Calculations on Ti6O11Cl in Cm (close pair) with optPBE-vdW (remark: doubtful) yield a net spin magnetic moment per cell of 0.247 μB and a maximum site-projected spin moment of 0.076 μB.
With DFT (LDA), we obtain for the (110) surface of PuIn in P4/mmm (11.0 Å film) an electron work function of 4.1 eV.
Calculations on AuCu in Pm-3m with DFT-HSE06 (remark: doubtful: it includes the strain energy of another functional's geometry) yield an enthalpy of formation of -0.1 eV atom⁻¹. In the lab, AuCu (phase not stated) shows a formation enthalpy of -4.46 kcal/mol (298.15 K).
With DFT-HSE06, we obtain for Ba2Au2Sn in C2/m a N(E) within ~0.4 eV of EF of 0.270 states/eV per atom.
With rVV10, we obtain for a Ru substitutional on Hf in CdI2-type HfSe2 (with 25% ruthenium) (remark: doubtful: the moment doesn't fit the electron count, so bands are partly filled on this k-mesh) a net spin magnetic moment per cell of 1.5 μB and a maximum site-projected spin moment of 0.888 μB.
Calculations on In substituting for Sr in double perovskite Sr2AlTaO6 in Fm-3m (25% In) with AM05 (remark: doubtful) yield a computed largest energy gap near the Fermi level of 1.174 eV.
With DFT-r2SCAN, we obtain for a neutral vacancy on the Au sublattice (site 4 of 4) in Au4Ga3Sn3 in P3m1 (calculated in a cell of 40 atoms) a N(E) within ~0.4 eV of EF of 0.338 states/eV per atom.
With DFT (LDA), we obtain for a Ga substitutional on Ge in Ti5Ge3 in P-31m (site fraction 1/18) a N(E) within ~0.4 eV of EF of 0.767 states/eV per atom.
With DFT-r2SCAN, we obtain for FrCu3S2 in P-3m1 a unit-cell parameter a of 5.347 Å and a unit-cell edge length c of 6.867 Å.
With DFT-r2SCAN, we obtain for a neutral W vacancy (site 4 of 4) in TiW7 in P4/mmm (32-atom cell) an average outward relaxation of the first-neighbor shell around the defect of -0.045 Å and a maximum atomic displacement in the host lattice of 0.106 Å.
Calculations on V2MoFe (110) in Fm-3m (6.2 Å slab) with HISS+SOC yield an electron work function of 4.8 eV.
Calculations on LiLuS2 in I4_1/amd with DFT-HSE06 yield an average electron effective mass of 0.35 m₀.
Calculations on a sheet of ZrMoSe4 in Cm (1 layer) with r2SCAN+D3(BJ) yield an average nearest-neighbor distance of 2.587 Å, a thickness excluding van der Waals radii of 3.398 Å, a unit-cell parameter a of 3.495 Å and a b-axis length of 12.12 Å.
Calculations on a neutral vacancy on the Nb sublattice in ZrTa2NbN4 in P-6m2 (calculated in a cell of 32 atoms) with HISS yield a N(E) within ~0.4 eV of EF of 0.238 states/eV per atom.
With DFT (LDA), we obtain for CdPbS2 in P4/mmm a cell volume per atom of 22 Å^3/atom.
Calculations on Gd2Ge2O7 (110) in C2/m (11.1 Å slab) with HSEsol yield an electron affinity χ of 2.3 eV.